{"compound": "Ga2O3 (amorphous)", "system": "O atom (neighbours Ga at 1.85 Å (which has 4 O), Ga at 1.87 Å (4 O), Ga at 1.93 Å (4 O)), undefected host, quenched structure no. 6, broadening width 1 eV, energies corrected to reproduce the experimental peak in ZnO", "method": "r2SCAN with half a core hole", "remark": "not checked against measurements; a learned potential made the glass", "peak cross-section of the O K-edge absorption (1st of 3 peaks) [Mb]": 0.92, "peak cross-section of the O K-edge absorption (2nd of 3 peaks) [Mb]": 1.46, "peak cross-section of the O K-edge absorption (3rd of 3 peaks) [Mb]": 0.64}